Computed values

| Crystal | Symmetry | Method | Result | experiment |
|---|---|---|---|---|
| ZnSiO3 | Amm2 | PBEsol | lowest q = 0 optical phonon frequency ν_opt (minus sign if imaginary) 74.31 1/cm; average ε∞ 2.925; zero-frequency electronic refractive index (directional average) 1.710 | ZnSiO3 (amorphous): refractive index 1.65 (at 589 nm) |
| BaHf2As2 | I4/mmm | PET-MAD-S 1.6 (machine-learned potential) | bulk modulus B0 61 GPa | - |
| Rb2CdF4 | I4/mmm | HSE12 | lowest q = 0 optical phonon frequency ν_opt (minus sign if imaginary) 50.70 1/cm | - |
| SnTe | P3m1 | rVV10 | DOS near EF (about ±0.4 eV) 0.141 states/eV per atom; highest Γ-point phonon frequency of the simulation cell 137.3 1/cm | - |